conversion of surface-bound CO to surface C and surface O on ruthenium (0001) already carrying 5.9 CO per square nanometre, supercell area of 1.02 nm² by rev-vdW-DF2 (remark: this method missed its lab check on clean surfaces' barriers) => forward activation barrier from the adsorbed reactant 2.02 eV, reverse reaction barrier with respect to separately adsorbed products 2.11 eV, ΔΔE_TS (covered − clean, each vs. gas phase) 0.12 eV